DFT results

rock salt NpP by r²SCAN → formation energy -1.42 eV per atom
In7PAs4Sb2 in R3m, +1.5% biaxial strain in the (10-10) plane by r²SCAN → E(ε) − E(0) 3.873 meV/atom, average in-plane stress (tensile positive) 1.415 GPa
PtCo4Ni in P3m1 by MS-PBEl (remark: doubtful: it includes the strain energy of another functional's geometry) → formation energy 0.00 eV per atom
3R-NbS$_2$ in R3m, at a pressure of 1 GPa by r2SCAN+D3(BJ) → relative volume change -2.152 %
monoclinic Au$_3$GaSbBi in P2$_1$/m by PBEsol → formation energy -0.08 eV per atom
hexagonal RhBa$_3$C$_3$N$_3$ in P6$_3$/m, -0.8% uniaxial deformation along [11$\bar{2}$0] by r²SCAN → directional harmonic mean hole mass ⟨1/m$_h$*⟩⁻¹ 1.395 m₀, E(ε) − E(0) 0.318 meV/atom, uniaxial tensile stress (negative in compression) -0.481 GPa
Sb2Al2NAs3 in P-4m2 by LDA → volume per atom 23.4 Å^3/atom
trigonal Sn$_2$TiO$_6$ in P$\bar{3}$1m by DSH → calculated smallest valence-to-conduction band gap at the same k-point 5.118 eV
orthorhombic TaSn$_2$MnO$_8$ in Immm by PBEsol → mean density of states in a window of roughly ±0.4 eV centred on E$_F$ 0.139 states/eV per atom, spin polarization near the Fermi level 90.18 %, max. atomic spin moment m$_s$ 3.342 μ_B
rock salt ZnPo by HSE06 → B$_0$ 53 GPa
tetragonal Ir$_2$MnV in P4/mmm by PBEsol (remark: doubtful) → c$_{12}$ 197.5 GPa, c$_{13}$ 220.5 GPa, c$_{33}$ 453.7 GPa, c$_{44}$ 212.7 GPa, max. atomic spin moment m$_s$ 2.076 μ_B, VRH Poisson's ratio 0.252
Ta5Ti3 in Im-3m, on the lattice of Ta5W3 by r2SCAN-L → mean density of states in a window of roughly ±0.2 eV centred on E$_F$ 1.758 states/eV per atom
rhombohedral Al$_2$Cd$_3$O$_6$ in R3m by MACE-MPA-0 (machine-learned potential) → c$_{44}$ 9.63 GPa, VRH Poisson's ratio 0.426
orthorhombic Ru$_5$Nb$_2$Ta$_2$ in Immm by PET-OMat-S (machine-learned potential) (remark: without LO-TO splitting) → highest optical phonon frequency at Γ 239 cm^-1
SrAg2C2O6 in P-3 by MGGAC (remark: doubtful) → directional harmonic mean hole mass ⟨1/m$_h$*⟩⁻¹ 2.630 m₀
hexagonal In$_2$Ca in P6$_3$/mmc, +4.5% equibiaxial strain in (11$\bar{2}$0), other strain components zero by PET-OMat-S (machine-learned potential) → E(ε) − E(0) 26.58 meV/atom, average in-plane stress (tensile positive) 3.065 GPa